Computed values

Compound	Symmetry	System	Functional	Remark	Result	experimental value
ZnWO4	P2/c	+1% uniaxial strain along [010]	SevenNet-l3i5+D3(BJ) (machine-learned potential)	-	strain energy 0.459 meV/atom; tension-positive uniaxial stress 1.292 GPa	-
In3Ga5N8	Pm	+1% biaxial strain in the (001) plane	HSE06@PBE	-	calculated smallest valence-to-conduction band gap at the same k-point 1.837 eV	-
GaMn3	Pm-3n	-	WC	not the ground state; doubtful: it includes the strain energy of another functional's geometry	ΔHf 0.00 eV atom⁻¹	-
Ag2BaAs2	I4/mmm	uniaxially strained by +4.5% along [100], zero transverse strain	PBEsol	-	density of states N(E) averaged over approximately EF ± 0.2 eV 0.405 states/eV per atom; strain energy 14.67 meV/atom; tension-positive uniaxial stress 4.518 GPa	-
VTi2CrC4	C2/m	-1.6% biaxial strain parallel to (100)	MACE-MPA-0 (machine-learned potential)	-	V/N 9.0 Å3/atom	-
HgSnSeTe	Pmm2	-3% uniaxial strain parallel to [001]	SCAN	-	density of states N(E) averaged over approximately EF ± 0.2 eV 0.209 states/eV per atom; Fermi velocity averaged over the Fermi surface 7.304 10⁵ m/s	-
lanthanum oxide	P6/mmm	initially P-62m	PBE+D3(BJ)	-	ΔHf -3.20 eV atom⁻¹	La2O3 (A-type, P-3m1): formation enthalpy = -1793.7 kJ/mol (298 K)
cesium hexafluorogermanate	Fm-3m	-	r²SCAN+D3(BJ)	-	conduction-band effective mass 0.62 m₀	-